{"compound": "SrAlH5", "space_group": "Pbcm", "method": "r2SCAN meta-GGA", "net spin moment [μB per atom]": 0.0}
{"compound": "Ca₃V₂Si₄O₁₄", "space_group": "C2/c", "method": "r2SCAN+U", "net spin moment [μB per atom]": 0.0}